We ran HSE06 on Se substituting for Ge (site 1 of 2) in GeS2 (space group Fdd2) (1 in 12) and found that its lattice constant a is 11.43 Å, its lattice constant b is 22.84 Å, its lattice constant c is 7.779 Å, its mean distance from the doped site to its 4 nearest neighbours is 2.377 Å and its change in volume per atom is -2.361 %.
We ran PET-OMat-S (machine-learned potential) on Sc3Ti3FeBiSb (space group P-6) and found that its volume is 20.2 Å³/atom.
When Te_S (next to 6 Pb) in Pb3Sn2S2Se3 (space group R3m) (on 1 of 8 sublattice sites) is calculated with optB86b-vdW (remark: doubtful: it includes the strain energy of another functional's geometry), the substitution energy is 0.89 eV.
When SrNi2Si2 (space group I4/mmm) is calculated with r2SCAN, the density of states within about 0.4 eV of the Fermi level is 0.570 states/eV per atom.
When a two-dimensional (2D) nanosheet of NbReS4 (space group P-1) (1L nanosheet) is calculated with HSE06+D3(BJ) (remark: doubtful: this k-mesh is coarse for a metal), the ionization potential is 6.32 eV.
We ran WC on the (010) surface of AgInSeTe (space group Cc) (13.3 Å film) (remark: doubtful: it includes the strain energy of another functional's geometry) and found that its surface energy is 0.33 J/m2.
We ran HSE06 on P_Se in Pb2SeTe (space group R3m) (on 1 of 7 sublattice sites) (remark: doubtful: it includes the strain energy of another functional's geometry) and found that its substitution energy is 2.26 eV.
When neutral V_Fe (site 1 of 3) in ScFeAl (space group Amm2) (supercell size: 36 atoms) is calculated with PBEsol+DMFT, the largest lasting moment of a d shell in the paramagnet is 1.314 μB and the largest instantaneous moment of a d shell is 2.164 μB.